Simulation summary

According to LAK on r²SCAN geometries, an O atom (neighbours Ga at 1.94 Å (which has 4 O), In at 2.25 Å (4 O), In at 2.27 Å (4 O), In at 2.27 Å (6 O); 2.82 Å from the defect) at an O vacancy (charge +1; the missing O was bonded to 2 In and 1 Zn; nearest metals In at 1.9 Å, In at 2.2 Å, Zn at 2.5 Å, Ga at 3.4 Å and Ga at 3.6 Å) in amorphous InGaZnO4 (remark: not checked against measurements; a learned potential made the glass; this form is never the stable one in HSE06) has a ¹⁷O isotropic hyperfine coupling constant of -130 MHz, a ¹⁷O HFC tensor principal value of least magnitude of -108 MHz, an oxygen-17 principal hyperfine parameter A of intermediate magnitude of -109 MHz and a principal ¹⁷O hyperfine coupling constant of largest magnitude of -174 MHz.
At the LAK on r²SCAN geometries level, an O atom (neighbours Ga at 1.85 Å (which has 4 O), Ga at 1.96 Å (4 O), Ga at 2.07 Å (5 O); 2.6 Å from the defect) at an O vacancy (charge +1; the missing O was bonded to 3 Ga; nearest metals Ga at 1.7 Å, Ga at 2.3 Å, Ga at 3.1 Å, Ga at 3.3 Å and Ga at 3.6 Å) in amorphous Ga2O3 (remark: not checked against measurements; a learned potential made the glass; this form is never the stable one in HSE06) shows a ¹⁷O isotropic hyperfine coupling constant of -60.6 MHz, a ¹⁷O HFC tensor principal value of least magnitude of -51.3 MHz, an oxygen-17 principal hyperfine parameter A of intermediate magnitude of -51.9 MHz and a principal ¹⁷O hyperfine coupling constant of largest magnitude of -78.4 MHz.
At the LAK on r²SCAN geometries level, an O atom (neighbours Ga at 1.89 Å (which has 3 O), Ga at 1.96 Å (4 O), Ga at 2.06 Å (4 O), Zn at 2.19 Å (5 O); 5.29 Å from the defect) at an O vacancy holding one H (charge 0; as H on metal; the missing O was bonded to 2 Ga and 2 Zn; nearest metals Zn at 1.8 Å, Ga at 1.9 Å, Zn at 2.2 Å, Ga at 2.3 Å and Ga at 3.2 Å) in amorphous Ga-Zn-O with Ga:Zn = 5:1 (remark: not checked against measurements; a learned potential made the glass; this form is never the stable one in HSE06) shows a ¹⁷O isotropic hyperfine coupling constant of -53.5 MHz, a ¹⁷O HFC tensor principal value of least magnitude of -40.7 MHz, an oxygen-17 principal hyperfine parameter A of intermediate magnitude of -40.9 MHz and a principal ¹⁷O hyperfine coupling constant of largest magnitude of -79.0 MHz.
At the LAK on r²SCAN geometries level, an O atom (neighbours Ga at 1.83 Å (which has 4 O), In at 2.09 Å (4 O), Ga at 2.11 Å (5 O); 2.02 Å from the defect) at an O vacancy (charge +1; the missing O was bonded to 1 In and 2 Ga; nearest metals In at 1.9 Å, Ga at 1.9 Å, Ga at 2.3 Å, Ga at 3.1 Å and Ga at 3.7 Å) in amorphous In-Ga oxide (In:Ga = 1:2) (remark: not checked against measurements; a learned potential made the glass; this form is never the stable one in HSE06) shows a ¹⁷O isotropic hyperfine coupling constant of -62.5 MHz, a ¹⁷O HFC tensor principal value of least magnitude of -50.8 MHz, an oxygen-17 principal hyperfine parameter A of intermediate magnitude of -51.6 MHz and a principal ¹⁷O hyperfine coupling constant of largest magnitude of -85.1 MHz.